Calculated properties

r2SCAN meta-GGA gives a (100) slab of tetragonal Al4Cu3Co (space group No. 123) (terminated by CoCu3 over 4 Al and, on the other side, terminated by 4 Al over CoCu3) an averaged surface energy E_surf of 1.92 J/m^2 and a directionally averaged mean tensile surface stress f of 2.6 N/m.

r²SCAN with HSE06 band edges gives Au replacing Ga in zinc blende GaAs an unpaired electron number in the q = -1 state of 1 and an unpaired electron number in the q = -2 state of 0.00.

r²SCAN with HSE06 band edges gives Br replacing O in monoclinic HfO2 (site 4e at 0.43 0.17 0.66) an emission FWHM at room temperature for hole capture in charge state 0 of 0.58 eV.

HSE06 hybrid DFT predicts that the (011) surface of Ag2W2O7 (space group P-1) (ending in Ag over O, from the bulk band edges) has a CBM depth below vacuum of 3.72 eV.

r2SCAN meta-GGA gives the (001) surface of GdAg2Si2 (space group I4/mmm) (ending in 2 Ag over Si) a vacuum work function of 4.25 eV.

HSE06 hybrid DFT gives a (100) slab of monoclinic C8H14N2O9Sr (space group No. 15) (terminated by a half-occupied layer of SrO over H, from the bulk band edges) a CBM depth below vacuum of -0.15 eV.

r²SCAN+rVV10 with HSE06 band edges gives Ba on Rb's site in RbAuBr4 (space group P21/c) (in equilibrium with the phases into which the crystal would decompose) (remark: further charges may be stable) a formation energy with the Fermi level at midgap of 0.13 eV.

HSE06 hybrid DFT gives a (0001) slab of rhombohedral NiMgO3 (space group No. 148) (terminated by Mg over 3 O, from the bulk band edges) a CBM depth below vacuum of 6.21 eV.

HSE06 hybrid DFT gives a (10-11) slab of rhombohedral IrSr4O6 (space group No. 167) (terminated by Sr over 2 O, from the bulk band edges) an IP of 3.86 eV.

r2SCAN meta-GGA predicts that the (110) surface of Y2RuIrGa (space group Imm2) (ending in half a plane of Ga over Y) has a Δz of surface Ga (positive away from the slab center) of -0.19 angstrom.

r²SCAN with HSE06 band edges gives interstitial vanadium in brannerite-type V2ZnO6 (space group No. 12) (remark: further charges may be stable) a (5+/4+) charge transition level above the VBM of 1.73 eV, a (5+/4+) charge transition level below the CBM of 2.09 eV, a (4+/2+) charge transition level above the VBM of 2.06 eV and a (4+/2+) charge transition level below the CBM of 1.76 eV.

r2SCAN meta-GGA gives a (100) slab of cubic IrSrP (space group No. 198) (terminated by Ir over Sr) a Δz of surface Ir (positive away from the slab center) of -0.13 angstrom.